Simulation summary

Crystal; Symmetry; Method; Energy of mixing from Al and Ag in the Fm-3m structure [meV/atom]
AgAl; P4/mmm; MACE-MPA-0 (machine-learned potential); -16.88